Within r2SCAN, SrSiN2 (I-42d) (on the lattice of SrGeN2) is found to have a frequency of the lowest Γ-point optical mode (negative values denote imaginary frequencies) of 109.8 cm⁻¹.

InTlSr2Cl6 (No. 146) was studied in r2SCAN, where its static k value equals 13.7.

Within optB88-vdW, Zn2GeSiSb3P (P1) (remark: doubtful: the gap is so narrow that the bands may be inverted) is found to have a hole conductivity effective mass (directional harmonic mean) of 0.077 m0.

Within r2SCAN, Ag4Ge2TeS5 (No. 8) is found to have an average volume per atom of 23.8 Å³/atom.